La3LuTe2SeS in Pm, #6 by LDA (remark: doubtful: it includes the strain energy of another functional's geometry) → energy of mixing from La4Te2SeS and Lu4Te2SeS in the P2/m structure 13.80 meV/atom